rs-GaN with 8.33 cation% Sc, stress-free, one quasi-random Ga44Sc4N48 cell; LDA (remark: the same calculation in r2SCAN+rVV10 missed its lab check); energy relative to the wurtzite phase: 717.2 meV per formula unit
cubic zinc-blende GaN with 8.33% of the cations substituted by Y, stress-free, one quasi-random Ga44Y4N48 cell; r2SCAN (remark: not checked against measurements); energy relative to the wurtzite phase: 26.3 meV per formula unit
zinc blende GaN with B on 12.5% of the cation sites, stress-free, one quasi-random Ga42B6N48 cell; r2SCAN (remark: not checked against measurements); energy relative to the wurtzite phase: 1.0 meV per formula unit
layered hexagonal (held flat) GaN with Dy on 16.7% of the cation sites, stress-free, one quasi-random Ga40Dy8N48 cell; PBEsol (remark: not checked against measurements); energy relative to the wurtzite phase: 339.0 meV per formula unit
planar-constrained hexagonal h-AlN with 25% of the cations replaced by Y, stress-free, one quasi-random Al36Y12N48 cell; PBEsol (remark: not checked against measurements); energy relative to the wurtzite phase: 188.7 meV per formula unit
cubic zinc-blende GaN with 4.17% of the cations substituted by Y, stress-free, one quasi-random Ga46Y2N48 cell; r2SCAN (remark: not checked against measurements); energy relative to the wurtzite phase: 20.6 meV per formula unit
planar-constrained hexagonal h-Ga0.75Sc0.25N with 12.5% of the cations replaced by In, stress-free, one quasi-random Ga30Sc12In6N48 cell; PBEsol (remark: not checked against measurements); energy relative to the wurtzite phase: 231.4 meV per formula unit
zinc blende Al0.83Sc0.17N with Gd on 4.17% of the cation sites, stress-free, one quasi-random Al38Sc8Gd2N48 cell; r2SCAN (remark: not checked against measurements); energy relative to the wurtzite phase: 81.0 meV per formula unit